Within ωB97M-V//ωB97X-D3(BJ), the gas-phase dissociation AlMe(OH2)⁺ → AlMe⁺ + H2O (remark: not checked against measurements) is found to have a dissociation energy at 0 K of 1.43 eV.

Within ωB97M-V//ωB97X-D3(BJ), the gas-phase dissociation HfCpMe2 → HfCpMe + CH3 (remark: not checked against measurements; spin-contaminated) is found to have a bond dissociation energy at 0 K of 3.09 eV.